orthorhombic ZrTe₅ (Cmcm), calculated at 600 K
functional: r²SCAN+rVV10
wavenumber below which modes carry 50% of the heat in a polycrystal with 100 nm grains: 39 cm^-1
wavenumber below which modes carry 90% of the heat in a polycrystal with 100 nm grains: 103 cm^-1